[RPBE ΔSCF on r2SCAN+rVV10 geometries] bare NiSi(010), in the setting Pnma, whose b is the shortest axis, surface Ni atom (bonded to 4 Si, and to Mg of the adsorbate; level with the adsorbate-free surface's top heavy atom) beside reacted MgCp2 (split into C5H5Mg (on Ni) and C5H5 (on Ni and Si)), coverage 0.89 per nm² (remark: its lab check passed, but had no case like this; the thin slab distorts; the surface is metastable, as it has a lower form; other products may be lower): core-level Ni 2p3/2 binding-energy shift (relative to the substrate's own line) = -0.63 eV